Computed values

Sr3PBr3 (space group Pm-3m)
functional: HSE06
remark: without LO-TO splitting
highest zone-center phonon frequency: 193 cm⁻¹

ZrTi2InB (space group P4/mmm)
functional: HSE06
remark: without LO-TO splitting
highest zone-center phonon frequency: 681 cm⁻¹

Y2InAlS6 (space group R3)
functional: r2SCAN
remark: without LO-TO splitting
highest zone-center phonon frequency: 333 cm⁻¹

B2PAs (space group P-4m2), +4.5% shear, axes [100] and [001]
functional: r2SCAN
remark: without LO-TO splitting
highest zone-center phonon frequency: 789 cm⁻¹

NbAu2 (space group P6/mmm), under 12 GPa
functional: PBEsol
remark: without LO-TO splitting
highest zone-center phonon frequency: 198 cm⁻¹

TaPt3Zn2 (space group P4/mmm)
functional: r2SCAN
remark: without LO-TO splitting
highest zone-center phonon frequency: 210 cm⁻¹

RbBeAs (space group P-6m2)
functional: MACE-MPA-0 (machine-learned potential)
remark: without LO-TO splitting
highest zone-center phonon frequency: 489 cm⁻¹

Cs2PbCl4Br2 (space group I4/mmm), constrained to the Cs2GeCl4Br2 lattice
functional: LDA
remark: without LO-TO splitting
highest zone-center phonon frequency: 253 cm⁻¹

boron tribromide (space group P6_3/m), under 2 GPa
functional: rVV10
remark: without LO-TO splitting
highest zone-center phonon frequency: 757 cm⁻¹

α-cristobalite GeO2 (space group P41212), +2.25% uniaxial strain along [100]
functional: r2SCAN+D3(BJ)-ATM
remark: without LO-TO splitting
highest zone-center phonon frequency: 949 cm⁻¹
experimental value: unstrained GeO2 (rutile, P42/mnm): highest zone-centre phonon = 870 cm⁻¹ (B2g Raman)

Cd2Si2PSbAs2 (space group C2), +1% uniaxial deformation along [010]
functional: HSE06
remark: without LO-TO splitting
highest zone-center phonon frequency: 459 cm⁻¹

silver cadmium iodide (space group P-42m)
functional: HSE06
remark: without LO-TO splitting
highest zone-center phonon frequency: 139 cm⁻¹